DFT results

Calculations on Ti3Pd2C2 (R-3m) with r2SCAN meta-GGA yield a ΔH_f of -0.81 eV/atom.